First-principles data

* Cd2SnGeP2As2 in C2: DFT-HSE06 computed Eg (direct) 0.900 eV
* As1 Ga1 In5 P5 in P3m1, no. 156: DFT-PBEsol (remark: doubtful: the gap is so narrow that the bands may be crossed or inverted) computed Eg (direct) 0.126 eV
* ordered W0.5Mo0.5S0.5Se1.5 in Pm, no. 6, -1.6% uniaxial strain parallel to [010]: GFN1-xTB (tight binding) (remark: doubtful: it relaxed to a cell whose proportions differ from the given one's by over 8%) computed Eg (direct) 1.401 eV
* Sc2In2P3F3 in C2: sX-LDA computed Eg (direct) 0.988 eV
* C7H3ClN2O2 in P-1, no. 2: r2SCAN+D3(BJ) computed Eg (direct) 2.929 eV
* Ba5 O1 Sb2 Se1 in P4/mmm, no. 123: MS-B86bl computed Eg (direct) 0.907 eV
* C4H5N3O5 in P-1, +1.5% biaxial strain in the (001) plane, other dimensions held: DSH computed Eg (direct) 5.712 eV
* Al2 In1 N6 Sc3 in Amm2, no. 38, +1.2% uniaxial strain parallel to [010]: DFT-HSE06 computed Eg (direct) 1.886 eV, strain energy per atom 1.246 meV atom⁻¹, stress along the uniaxial loading direction (positive for tension) 3.226 GPa